Computed values

With HSE06 hybrid DFT, we obtain for FeSbO4 in I41md (+2.4% biaxial strain in the (001) plane) a calculated smallest direct gap of 2.925 eV, an energy relative to the unstrained cell of 12.83 meV/atom and a mean in-plane stress, positive in tension of 7.449 GPa.